Computed values

With MS1, we obtain for a neutral missing cadmium atom (site 1 of 3) in Cd$_{3}$O$_{7}$Zn$_{4}$ [Cm] (28-atom simulation cell) a total spin moment per cell of 1.999 Bohr magnetons and a maximum spin magnetic moment on a single atom of 0.436 Bohr magnetons.